{"compound": "Ti4O5F", "space_group": "C2", "method": "r2SCAN", "E_form [eV/atom]": -3.10}
{"compound": "Cs1 In1 Te2", "space_group": "C2/c", "method": "DD-r2SCANH with spin-orbit coupling", "excess of the smallest direct bandgap over the fundamental bandgap at the DD-r2SCANH level [eV]": 0.36}
{"compound": "Cu1 Ga1 S4 Zn2", "space_group": "I-4", "method": "r2SCAN", "E_form [eV/atom]": -0.84}
{"compound": "Sc2O3", "space_group": "R-3c", "method": "DD-r2SCANH", "excess of the smallest direct bandgap over the fundamental bandgap at the DD-r2SCANH level [eV]": 0.16}